Calculated properties

Q: What does r2SCAN+rVV10 give for a statistically disordered mixed crystal of Pb0.891Mg0.109S (No. 225)?
A: The average first-neighbour Pb–S interatomic distance is 2.97 Å and the average first-neighbour Mg–S interatomic distance is 2.73 Å.

Task: estimate the r2SCAN meta-GGA result for a random alloy of CdSiAs1.25P0.75 (I-42d).
Answer: average first-neighbour Cd–As interatomic distance 2.64 Å, average first-neighbour Cd–P interatomic distance 2.58 Å, average first-neighbour Si–As interatomic distance 2.36 Å and average first-neighbour Si–P interatomic distance 2.27 Å

Task: estimate the r2SCAN+rVV10 result for a statistically disordered mixed crystal of Pb0.867Cd0.133S (No. 225).
Answer: average first-neighbour Pb–S interatomic distance 2.96 Å and average first-neighbour Cd–S interatomic distance 2.79 Å

Task: estimate the r2SCAN meta-GGA result for a statistically disordered mixed crystal of Ti0.75Sc0.25Au4 (No. 87).
Answer: average first-neighbour Ti–Au interatomic distance 2.87 Å and average first-neighbour Sc–Au interatomic distance 2.90 Å

Q: What does r2SCAN meta-GGA give for a statistically disordered mixed crystal of Ag0.254Rh0.746 (No. 225)?
A: The ⟨dNN(Ag–Ag)⟩ is 2.74 Å, the average first-neighbour Ag–Rh interatomic distance is 2.78 Å and the ⟨dNN(Rh–Rh)⟩ is 2.71 Å.

Q: What does r2SCAN meta-GGA give for a statistically disordered mixed crystal of Fe0.233Ni0.767B (No. 63)?
A: The average first-neighbour Fe–B interatomic distance is 2.13 Å and the average first-neighbour Ni–B interatomic distance is 2.15 Å.

Task: estimate the r2SCAN meta-GGA result for a random alloy of Sc0.5Gd1.5O3 (Ia-3).
Answer: average first-neighbour Sc–O interatomic distance 2.17 Å and average first-neighbour Gd–O interatomic distance 2.31 Å

Task: estimate the r2SCAN meta-GGA result for a random alloy of LuV0.5P0.5O4 (I41/amd).
Answer: average first-neighbour V–O interatomic distance 1.70 Å and average first-neighbour P–O interatomic distance 1.54 Å